{"compound": "TaNbGe", "space_group": "Fmmm", "system": "+2% uniaxial strain along [001]", "method": "HSE06", "volume [Å³/atom]": 16.9}
{"compound": "Ge5STe4", "space_group": "C2/m", "method": "PBEsol", "volume [Å³/atom]": 24.3}
{"compound": "LaNiZnGa2", "space_group": "I-4m2", "method": "PBEsol", "volume [Å³/atom]": 18.0}
{"compound": "RbGeH₂", "space_group": "No. 5", "method": "HSE06", "volume [Å³/atom]": 25.5}
{"compound": "Rh₂TaMg", "space_group": "No. 139", "method": "r²SCAN", "volume [Å³/atom]": 15.2}
{"compound": "Sc₂Ba₂Si₂O", "space_group": "No. 139", "method": "r²SCAN", "volume [Å³/atom]": 24.7}
{"compound": "SnH₄ (stannane)", "space_group": "No. 15", "system": "P = 8 GPa", "method": "rVV10", "volume [Å³/atom]": 9.7}
{"compound": "Ti₂Ge", "space_group": "No. 139", "method": "r²SCAN", "volume [Å³/atom]": 15.9}